Computed values

We ran rMS-RPBEl on ordered Ge0.4Si0.6 (space group P6_3/mmc, #194) and found that its ΔEf is 0.40 eV atom⁻¹.
When ordered Sn0.8Ge0.2S (space group R-3m, #166) is calculated with DFT (r2SCAN), the ΔEf is -0.35 eV atom⁻¹.
When NiCo (space group Pm-3m, #221) is calculated with RPA@PBEsol (remark: doubtful: it includes the strain energy of another functional's geometry), the ΔEf is 0.10 eV atom⁻¹.
When CuYSi (space group P4/nmm, #129) is calculated with BEEF-vdW, the ΔEf is -0.63 eV atom⁻¹.
We ran vdW-DF3-opt2 on InCuSb (space group P2_1/m, #11) (remark: doubtful: it includes the strain energy of another functional's geometry) and found that its ΔEf is 0.07 eV atom⁻¹.
We ran PET-OMAD-S (machine-learned potential) on magnesium boron nitride (Mg3BN3) (space group P4/mmm, #123) and found that its ΔEf is -0.91 eV atom⁻¹.
When WNi2 (space group Cmcm) is calculated with r2SCAN-L (remark: doubtful: it includes the strain energy of another functional's geometry), the ΔEf is -0.05 eV atom⁻¹.
When ZrHfY4N6 (space group C2/m, #12) is calculated with optB88-vdW (remark: doubtful: it includes the strain energy of another functional's geometry), the ΔEf is -2.02 eV atom⁻¹.
When In3Ga3As2Sb4 (space group P3m1) is calculated with optB86b-vdW, the ΔEf is -0.10 eV atom⁻¹.
When ZrY2C2N (space group C2/m, #12) is calculated with DFT (PBEsol), the ΔEf is -0.84 eV atom⁻¹.
When Li2TeIBr5 (space group Cm, #8) is calculated with MACE-MPA-0+D3(BJ) (machine-learned potential), the ΔEf is -1.17 eV atom⁻¹.
When Na2LiSbS4 (space group P-42m) is calculated with DFT (PBEsol), the ΔEf is -0.75 eV atom⁻¹.
When CuK3O2 (space group Ibam, #72) is calculated with hybrid DFT (HSE06), the ΔEf is -0.97 eV atom⁻¹.
We ran DFT-LDA on GaTlCs2Se6 (space group Cm, #8) and found that its ΔEf is -0.48 eV atom⁻¹.
We ran SevenNet-l3i5 (machine-learned potential) on ordered Sc0.5In0.5N (space group P-4m2, #115) and found that its ΔEf is -0.79 eV atom⁻¹.
We ran DFT (r2SCAN) on AlIn4PAs4 (space group Imm2, #44) and found that its ΔEf is -0.43 eV atom⁻¹.
When Ru2Nb2VTa3 (space group Fmmm, #69) is calculated with DFT-LDA (remark: doubtful: it includes the strain energy of another functional's geometry), the ΔEf is -0.23 eV atom⁻¹.
We ran DFT (PBEsol) on Ag2LiCsBr4 (space group I222, #23) and found that its ΔEf is -1.08 eV atom⁻¹.
We ran DFT-LDA on SrOBr (space group C2/m, #12) and found that its ΔEf is -2.34 eV atom⁻¹.
We ran hybrid DFT (HSE06) on PdCa2N2 (space group I4/mmm, #139) (remark: doubtful: it includes the strain energy of another functional's geometry) and found that its ΔEf is -0.39 eV atom⁻¹.
When LaAlSe2 (space group Pmn21) is calculated with hybrid DFT (HSE06), the ΔEf is -1.51 eV atom⁻¹.
When ordered Ge0.75Si0.25 (space group P3m1, #156) is calculated with TM, the ΔEf is 0.02 eV atom⁻¹.
When AuCo2Hf (space group P4/mmm, #123) is calculated with PET-OMat-S (machine-learned potential), the ΔEf is -0.31 eV atom⁻¹.
We ran DFT-LDA on ZnRb2O2 (space group I4/mmm, #139) (remark: doubtful: it includes the strain energy of another functional's geometry) and found that its ΔEf is -1.45 eV atom⁻¹.